GLLB-SC predicts that In$_2$AlP$_2$As (space group Imm2, orthorhombic) (uniaxial [010] strain of -3%) has an average electron effective mass of 0.11 m0.